Simulation summary

| Formula | Space group | System | Theory | Remark | Result |
|---|---|---|---|---|---|
| β-SiC | - | $\mathrm{As_{Si}}$ | DD-RSH-CAM | a further charge may be stable; this method missed its lab check | highest stable charge 1 e; lowest stable charge 0.00 e |
| β-Si$_3$N$_4$ | P6$_3$/m | $\mathrm{O_{i}}$-$\mathrm{O_{N}}$ pair, charge state 0, Cs symmetry | PBEsol at r2SCAN's lattice | - | mean distance from O to 2 Si neighbours (for the defect's O with the longer distance to its nearest Si) 1.653 Å; bond length O-Si (the shortest at the defect) 1.635 Å |
| molybdenite (MoS$_2$) | P6$_3$/mmc | $\mathrm{v_{S}}$-$\mathrm{v_{Mo}}$ pair, 2H polytype, at the measured lattice, charge 0, atom: Mo with 5 S at 2.28 to 2.40 Å, 2.3 Å from the defect | DFT (r2SCAN) | - | Bader charge of Mo (ground state) 1.24 e |
| α-cristobalite SiO2(101) with 4.9 single silanols per nm² | - | reaction O-MoOCl3* + H2O → O-MoCl3(OH)2* (addition across a double bond; following O-H* + MoOCl4 → O-MoOCl3* + HCl; the grafted Mo is bonded to one O of the surface), 1.63 nm² cell | transition-state theory on rev-vdW-DF2//r2SCAN+rVV10 | not checked against measurements; a higher saddle may lie on the way | log10 of the rate of crossing the barrier in s⁻¹ (from the gas at 1 Torr, per free site, 100 °C) -7.3; log10 of the rate of crossing the barrier in s⁻¹ (from the gas at 1 Torr, per free site, 200 °C) -5.4; log10 of the rate of crossing the barrier in s⁻¹ (from the gas at 1 Torr, per free site, 300 °C) -4.2; log10 of the rate of crossing the barrier in s⁻¹ (from the gas at 1 Torr, per free site, 400 °C) -3.3; log10 of the rate constant of crossing the barrier in s⁻¹ (from the adsorbed state, 100 °C) -6.5; log10 of the rate constant of crossing the barrier in s⁻¹ (from the adsorbed state, 200 °C) -2.5 |